DFT results

Formula	Method	Remark	Result
Os(0001)/anti-anatase-structured Mo2N(001) stack	r2SCAN+rVV10	-	Young–Dupré contact angle 80.2 degrees; equilibrium interface separation deq 2.20 Å
Sn(100)/TaN-terminated ε-Fe2N-structured Ta2N(11−21) stack	r2SCAN+rVV10	-	Young–Dupré contact angle 0 degrees; equilibrium interface separation deq 2.32 Å
TiN(001) on Y2Si2O7(110) (thortveitite structure)	r2SCAN+rVV10	this method failed a lab check: a work of adhesion's change between two substrates	Young–Dupré contact angle 111 degrees
Ru(0001)/TaN(001) (rock salt type) stack	r2SCAN+rVV10	-	Young–Dupré contact angle 73.6 degrees; equilibrium interface separation deq 2.18 Å